First-principles data

compound  symmetry  system  method  remark  result
wurtzite AlN alloyed with B at 8.33% of the cation sites  -  (0001) film at +2% biaxial strain, one quasi-random Al44B4N48 cell, uniform polarization reversal through the layered hexagonal structure  r2SCAN  not checked against measurements  switching barrier 289.7 meV per formula unit; energy of the reversed state relative to the start, with the dopants left in place 0.0 meV per formula unit
hydroxylated monoclinic ZrO2(-111), with 4.5 bridging OH per nm², carrying the product of O-H* + Ru(EtCp)2 → O-Ru(EtCp)* + EtCpH  -  H2 adsorbed, 1.33 nm² cell, gas at 10 Pa  transition-state theory on optB88-vdW//r2SCAN+rVV10  not checked against measurements; the precursor's own reaction is doubtful  log10 of the equilibrium fractional coverage by the intact molecule, ignoring reactions (250 °C) -10.0
gas-phase dissociative ionization e⁻ + SnMe(NH2)2 → SnMe(NH2) + NH2⁺ + 2 e⁻  -  -  CCSD(T)//ωB97X-D3(BJ)  not checked against measurements  thermochemical threshold energy at 0 K 12.71 eV
clean (111)-oriented platinum surface  -  one impact of a neutral 4 eV Xe atom, incident at 45° from the normal, on a line that passes 1.09 Å from Pt at the top and 1.00 Å from Pt at the top, slab at 0 K, depths below the host's highest atom, negative above it  r2SCAN molecular dynamics  one trajectory, not a mean  kinetic energy of the slab (at 400.6 fs) 0.77 eV; kinetic energy of the slab (at 442.6 fs) 0.60 eV
amorphous multicomponent oxide with In, Ga and Zn cations in a mole ratio of 5:1:6  -  In atom (bonded to 6 O at 2.13 to 2.26 Å), defect-free, quenched sample 4  LAK on r2SCAN geometries  such values missed their lab check, which had only other elements; a learned potential made the glass  quadrupole coupling C_Q of ¹¹⁵In 174 MHz
RhSi  Pnma  (201) surface, outer planes as cut: Si/Rh/RhSi/RhSi at depths of 0.0/0.3/0.6/1.6 Å, axes: 5.6 × 3.1 × 6.4 Å  optB88-vdW//rev-vdW-DF2  not checked against measurements  surface energy 2.38 J/m2
gas-phase dissociation AlH(SMe)⁺ → AlH⁺ + SMe  -  -  ωB97M-V//ωB97X-D3(BJ)  not checked against measurements  dissociation energy at 0 K 3.64 eV
methylated silica glass (SiCOH) with equal numbers of methyl groups and Si atoms (simulation cell Si22C22O33H66)  -  one HF molecule, at one cell's lowest site, centred 2 Å from the nearest atom of the undisturbed glass, closest contact H to O 1.60 Å  r2SCAN+rVV10  not checked against measurements; the glass is a bond-switching model  solution energy (from the free gas, negative if bound) -0.57 eV; zero-point correction to the solution energy 0.08 eV
O2/H:4H-SiC(0001), with each top-layer Si bonded to a single H  -  coverage 1.02 per nm², intact  r2SCAN+rVV10  at best metastable, as a reacted form is lower in r2SCAN+rVV10  net Bader charge on the adsorbate -0.01 e; vacuum level shift on adsorption -0.01 eV; magnitude of the adsorbate's Hirshfeld spin moment 2.00 μB
tetragonal P42/nmc ZrO2 with Lu substituting 6.25% of the cation sites and charge-compensating vacancies on 1.56% of the O sites  -  clamped to the polar phase's (111) plane at 0% biaxial strain, in its own lowest orientation, one quasi-random Zr30Lu2O63 cell  r2SCAN  the same calculation in r2SCAN+rVV10 missed its lab check  mean static permittivity (at fixed strain) 45.2; static permittivity normal to the film (at fixed strain, with its fourfold axis at about 55° to the film's normal) 43.7; lowest principal static permittivity (at fixed strain) 20.0; middle principal static permittivity (at fixed strain) 57.3; highest principal static permittivity (at fixed strain) 58.2
interstitial Ir impurity in hydrogenated silicon carbonitride dielectric (amorphous SiCN:H, [H] = 39 at.%)  -  charge +1, mean over cells  HSE06 on r2SCAN geometries  not checked against measurements; the glass is a bond-switching model; a lower path may be missing  barrier to migrate 10 Å from its lowest site 4.15 eV
Ru  P63/mmc  unsupported nanowire of diameter 0.49 nm with its axis along [0001], made, 6 atoms per repeat  r2SCAN  magnetic here, unlike the bulk, perhaps spuriously  largest atomic magnetic moment 0.33 μB; net sum of the atomic magnetic moments (per 6-atom cell) 1.98 μB
amorphous InGaZnO4 quenched at 270 K/ps  -  O atom (bonded to 1 In and 2 Ga; 3.99 Å from the defect) at interstitial H (charge -1; as a hydroxyl; nearest metals Ga at 2.5 Å, Zn at 2.6 Å, Ga at 2.6 Å, In at 2.8 Å and Ga at 3.0 Å)  r2SCAN  not checked against measurements; a learned potential made the glass; metals trap two of the electrons, and in HSE06 such forms are almost never as stable as charge +1; includes a lasting rearrangement of the glass; without the cell's charged background, about 0.2 eV higher per unit of positive charge; with the core hole its sign may differ  initial-state O 1s binding-energy shift (relative to its element's mean in the defect-free film) 0.35 eV; initial-state O 1s binding-energy shift (relative to the same atom without the defect) 0.07 eV
amorphous Si3N4, surface groups: 4.3 NH2/nm² + 4.3 NH/nm²  -  reaction N-H* + Ru(cymene)(chd) → N-Ru(cymene)(chd·H)* (Ru(cymene)(chd) = (1,3-cyclohexadiene)(p-cymene)ruthenium) at a full inhibitor layer of acetylacetone (enol) (bound by Hacac + NH2* → C5H7O2* + NH3; 3.4 per nm²), 1.16 nm² cell, gas at 10 Pa  transition-state theory on r2SCAN+rVV10  not checked against measurements; from a constrained structure, not a true saddle; its edge-sharing tetrahedra may be unusually reactive; one patch of a glass that a learned potential made; the slab has a lower form; with estimated vibrations  log10 of the prefactor of the reaction from the adsorbed state in s⁻¹ (250 °C) 14.2; log10 of the rate constant of the reaction from the adsorbed state in s⁻¹ (250 °C) -42.0
α-cristobalite SiO2(101) with 4.9 single silanols per nm²  -  Mo atom (in Cl2HMoO2; bonded to 2 O and 2 Cl, and to O of the surface) of the adsorbed product of the step O-MoOCl3* + H2O → O-MoOCl2(OH)* + HCl (earlier: MoOCl4 binds at O-H and loses Cl as HCl), coverage 0.61 per nm²  r2SCAN on r2SCAN+rVV10 geometries  the product may have lower forms; less sure, as electrons probably drifted into a level that the hole pulls down  Bader charge of Mo (with the core hole, counting its charge) 2.32 e; adsorbate's gain of Bader electrons with the core hole (which overstates the charge transfer) 0.37
monoclinic HfO2(010) between TiN(001) electrodes with 3.7 more O per nm²  -  added Si atom (bonded to 1 O at 1.67 Å and 3 N at 1.76 to 1.84 Å; 0.4 Å outside the electrode's outer plane) at Si on Ti's site (0.4 Å outside the electrode's outer plane) in a stack  LAK ΔSCF on r2SCAN geometries  atoms' shifts narrowly missed their lab check; one small model of the interface; the oxide's binding energies are probably too high  core-level Si 2p binding energy (from the Fermi level, calibrated to one measured line) 101.76 eV
isolated neutral Ti–Mn atom pair  -  lowest electronic state found, classical scattering by the repulsive part of the potential, by centre-of-mass energy  scalar-relativistic LDA  not checked against measurements  momentum-transfer cross section (at 100 eV) 2.73 Å²; momentum-transfer cross section (at 300 eV) 1.75 Å²; momentum-transfer cross section (at 1000 eV) 0.980 Å²; momentum-transfer cross section (at 3000 eV) 0.486 Å²
NH2N(a) → NHN(a) + H(a) on the Ir(111) facet  -  -  harmonic transition-state theory on r2SCAN+rVV10//rev-vdW-DF2  the same calculation in rev-vdW-DF2 missed its lab check on barriers  log10 of the forward rate constant in s⁻¹ (200 °C) 3.4; log10 of the forward rate constant in s⁻¹ (300 °C) 5.2; log10 of the forward rate constant in s⁻¹ (400 °C) 6.4; log10 of the backward rate constant in s⁻¹ (300 °C, per site at unit coverages) 3.4
adsorbed SiH4 on Mo(110) with preadsorbed N(CH3)2 at 2.7 per nm²  -  1.12 nm² cell  optB88-vdW//rev-vdW-DF2  the same calculation in rev-vdW-DF2 missed its lab check on clean surfaces; the layer rearranges into a higher form than its reference, and a lower one may exist; an adsorbed state may be short-lived; it may split as it lands  adsorption energy (negative if bound) -2.18 eV; change in adsorption energy from the clean surface (positive if weaker) 0.08 eV
cubic AsGa  -  Ga-site Mn (Mn_Ga)  r2SCAN with HSE06 band edges  a further charge may be stable; this method missed its lab check  highest stable charge 0.00 e; lowest stable charge -1 e
4-cation-layer unsupported (100) slab of anatase TiO2 (space group I41/amd)  -  bare  r2SCAN on r2SCAN+rVV10 geometries  not checked against measurements; these methods wrongly put other TiO2 phases below rutile  energy relative to the bulk rutile (P42/mnm) phase 365.1 meV per cation; energy of the crystal that it was cut from relative to the bulk rutile (P42/mnm) phase -42.5 meV per cation
anatase cell of 16 TiO2 units in which yttrium replaces 1 of the titanium atoms and chlorine replaces 1 of the oxygen atoms  -  lowest arrangement found, stress-free, space group Pm  HSE06 on r2SCAN+rVV10 geometries  not checked against measurements  calculated band gap 3.75 eV
layered hexagonal (held flat) Al0.83Sc0.17N with La on 4.17% of the cation sites  -  stress-free, one quasi-random Al38Sc8La2N48 cell  r2SCAN+rVV10  -  effective coordination number of N 4.3; mean bond length of N 1.987 Å
amorphous multicomponent oxide with In, Ga and Zn cations in a mole ratio of 1:4:1  -  O atom (bonded to 1 In, 1 Ga and 2 Zn; 3.33 Å from the defect) at an O vacancy (charge 0; the missing O was bonded to 1 In and 1 Ga; nearest metals Ga at 1.6 Å, In at 1.7 Å, Ga at 2.8 Å, Zn at 3.0 Å and Ga at 3.7 Å)  HSE06 on r2SCAN geometries  such values missed their lab check; a learned potential made the glass  quadrupole coupling C_Q of ¹⁷O -2.80 MHz